Computed values

Crystal  Symmetry  Method  Result
Na2GeS3(100) surface  P21/c, No. 14  the study of adsorption in HSE06 (starting from r2SCAN+rVV10's structures)  adsorption energy E_ads of H at the HSE06 level 1.02 eV
LiPd2Tl  I4/mmm  r2SCAN  volume 16.2 Å3/atom